Simulation summary

Calculations on SnPd2SeS2 in C2/m, #12 with HSE06 (remark: doubtful: it relaxed to a cell whose proportions differ from the given one's by over 8%) yield a calculated E_gap of 0.89 eV. Calculations on MgInGaSiO6 in R3, #146 with HSE06 yield a CBM effective mass of 0.33 m0. With DD-r2SCANH, we obtain for Zn3SnHg2S6 in P1, #1 (-3.6% uniaxial strain along [100], other dimensions held) a calculated E_gap of 1.48 eV. Calculations on VPdAu in Pmmm, #47 (+2% uniaxial strain along [001], other dimensions held) with PET-OMat-S (machine-learned potential) yield an E_strain of 4.508 meV per atom and a uniaxial stress (tension positive) of 4.542 GPa.